Y$_{2}$GeSiO$_{7}$ (Cm) (+1.5% uniaxial strain along [001], other dimensions held) was studied in MACE-MPA-0 (machine-learned potential), where its energy relative to the unstrained cell equals 1.667 meV/atom and its uniaxial stress, positive in tension equals 2.528 GPa.
Within LAK, Zr$_{2}$AsO (R$\bar{3}$m) (at 7.5 GPa) is found to have a density of states within about 0.2 eV of the Fermi level of 0.512 states/eV per atom and a mean Fermi velocity of 4.830 10⁵ m/s.